DFT results

Calculations on an N dangling bond (backed by two Si and one Ga) near the interface of Si3N4 on the polar faces of Al0.25Ga0.75N (1.5 Å into the amorphous Si3N4 from interface 1, the metal face, (0001), of Al0.25Ga0.75N against Si3N4, total charge 0, reaction: N• + H2 → N-H + H) with HISS (remark: one path at one site in one model; the bonds that change differ from those named; the released atom ends up bonded, not free; not checked against measurements) yield an energy of the final state relative to the neutral dangling bond alone and H2 in the gas of -1.67 eV and a reaction energy from separated reactants to separated products of -0.56 eV. With r2SCAN ΔSCF on r2SCAN+rVV10 geometries, we obtain for a surface Ir atom (bonded to 9 Ir, and to S of the adsorbate; 0.1 Å above the adsorbate-free surface's top heavy atom; one of 3 alike) beside reacted COS (split into CO (on Ir) and S (on Ir)) on pristine Ir(111) (surface coverage 0.98 nm⁻²) (remark: its lab check passed, but had no case like this; other products may be lower) a core-level Ir 4f7/2 binding energy (from the Fermi level, calibrated to one measured line) of 60.53 eV, a core-level Ir 4f7/2 binding-energy shift (relative to the substrate's own line) of -0.28 eV, an initial-state part of the Ir 4f7/2 shift (relative to the substrate's own line) of -0.35 eV and a final-state (screening) part of the Ir 4f7/2 shift (relative to the substrate's own line) of 0.07 eV.